Within SevenNet-0 (machine-learned potential), AlCu2GaO4 (Imm2) is found to have a K0 of 162 GPa. Within PET-OMat-S (machine-learned potential), HfN2V (P-6m2) is found to have a K0 of 271 GPa.